{"compound": "YMoB₃", "space_group": "#11", "method": "DFT (r2SCAN)", "L* value": 75, "CIELAB a*": -2, "CIELAB b*": 6, "C* (CIELAB color)": 6}